{"formula": "CaY2O4", "sg": "Fd-3m", "xc": "GGA-PBEsol", "volume [Å³ per atom]": 15.5}
{"formula": "CdZn2Te3", "sg": "P3m1", "case": "at 1.5 GPa", "xc": "PET-OMat-S (machine-learned potential)", "volume [Å³ per atom]": 30.6}
{"formula": "FrCsTiCl6", "sg": "F-43m", "xc": "r²SCAN", "remark": "doubtful: two programs disagree under PBEsol", "volume [Å³ per atom]": 31.5}
{"formula": "Mg3SSe2", "sg": "Immm", "xc": "r2SCAN-L", "volume [Å³ per atom]": 19.2}
{"formula": "NaCaCO3F", "sg": "P-6m2", "xc": "r²SCAN", "volume [Å³ per atom]": 13.3}
{"formula": "La2GaAl2Ge", "sg": "P-6m2", "case": "+1% biaxial strain in the (0001) plane", "xc": "HISS+SOC", "volume [Å³ per atom]": 24.2}
{"formula": "Ca2VO3", "sg": "Immm", "case": "-0.8% uniaxial strain along [010]", "xc": "HSE", "volume [Å³ per atom]": 12.3}
{"formula": "Ba2IrCu", "sg": "R3m", "case": "+1.5% biaxial strain in the (0001) plane", "xc": "HSE", "volume [Å³ per atom]": 36.6}
{"formula": "Li6Br2ICl3", "sg": "P1", "xc": "GGA-PBEsol", "volume [Å³ per atom]": 23.3}
{"formula": "Cu2Ga3", "sg": "P-3m1", "xc": "PET-OMAD-S (machine-learned potential)", "volume [Å³ per atom]": 14.9}
{"formula": "pyrite-type ZnSe2", "sg": "Pa-3", "xc": "r²SCAN", "volume [Å³ per atom]": 20.9}
{"formula": "I3BrCl4", "sg": "Pm", "xc": "rVV10", "volume [Å³ per atom]": 35.5}